Crystal, Symmetry, Case, Method, Surface energy [J/m^2]
MnNdPO, "P4/nmm, no. 129", "(101) slab, terminated by P over MnO", r2SCAN, 1.19
β-CuNa2P2O7, -, "(100) slab, terminated by Na over O", r2SCAN, 0.53
GaInO3 II, -, "(0001) slab, terminated by half a plane of GaO over O", r2SCAN, 1.65
BiGeTe3, "P-31m, no. 162", "(11-26) slab, terminated by Te (out of BiGeTe3) over Ge0.5Te1.5 (out of BiGeTe3), BiGe0.5Te1.5 (out of BiGeTe3), BiGeTe2 (out of BiGeTe3) and BiGeTe3", r2SCAN+rVV10, 0.29